Simulation summary

CuAlSTe (space group Cc), (010) facet, t_film = 7.9 Å by r2SCAN → surface energy γ 0.46 J m-2
ordered GaTe₀.₅Se₀.₅ (space group P-1) by LDA → calculated gap between the highest occupied and lowest unoccupied levels 0.094 eV
Pt₃Ni₃Ge₂Si₄ (space group Pmm2), As-for-Si substitution (site 3 of 4), 1 in every 16 substituted by optB88-vdW → density of states within about 0.4 eV of the Fermi energy 0.312 states/eV per atom
In6Al5GeP10Sb2 (space group P3m1), middle pair by GFN1-xTB (tight binding) (remark: doubtful: it includes the strain energy of another functional's geometry) → pair interaction energy E_int (negative values indicate attraction) 0.161 eV
Sc₂NO (space group R-3m), Lu-for-Sc substitution, 1 in every 26 substituted by PBEsol → energy of substitution 0.55 eV
BaCuSn (space group P4/nmm) by r2SCAN → lattice constant a 4.749 Å, cell parameter along the c axis 7.691 Å
Ra₂AsI (space group R-3m) by r2SCAN+D3(BJ)-ATM → calculated band-gap energy 1.53 eV
Sr4CaO5 (space group I4/m), (110) surface, 16.9 Å film by r2SCAN+D4 → surface energy γ 1.09 J m-2
ordered Ga₀.₈Al₀.₂Sb (space group I-4m2) by HSE06 → calculated band-gap energy 0.94 eV; vs observed: Ga0.8Al0.2Sb (alloy, F-43m): band gap = 0.94 eV (300 K, cast ingot, p-type 8.6e17 to 2.8e18 cm-3, optical)
Ir₂Co₃Ag (space group P3m1), (11-20) facet, t_film = 6.6 Å by r2SCAN → density of states within about 0.2 eV of the Fermi energy 0.691 states/eV per atom, spin polarisation in the vicinity of the Fermi level -35.59 %, highest spin moment of any atom 2.199 μB
Pd₂AuAgSn₄ (space group P-3m1), (10-10) facet, t_film = 10.8 Å by PBEsol → WF 4.30 eV
Zr3Sc5Pb8 (space group Cm) by PET-OMAD-S (machine-learned potential) → Voigt–Reuss–Hill shear modulus 22.54 GPa, isotropic Young's modulus in the Voigt–Reuss–Hill (VRH) scheme 61.29 GPa, highest zone-center phonon frequency of the computed cell 201.5 1/cm, Poisson's ratio (Voigt–Reuss–Hill average) 0.359, polycrystalline longitudinal sound velocity 3.338 km/s, shear sound speed (polycrystalline) 1.564 km/s
BaCoTe₂O₈ (space group C2/m), (100) facet, t_film = 8.5 Å by r2SCAN+rVV10 → net magnetization 0.25 μ_B/atom
Pb₂SnSe₂Te (space group P3m1), Cu-for-Sn substitution, 1 in every 4 substituted by LDA (remark: doubtful: it includes the strain energy of another functional's geometry) → energy of substitution 1.28 eV
HfSnS₂Te₂ (space group P3m1), neutral Sn on the Hf site, cell size N_atoms = 24 by r2SCAN+rVV10 → density of states within about 0.4 eV of the Fermi energy 0.241 states/eV per atom
Mg₆LaSc (space group P4/mmm), Zr-for-Sc substitution, 1 in every 4 substituted by r2SCAN → density of states within about 0.4 eV of the Fermi energy 0.508 states/eV per atom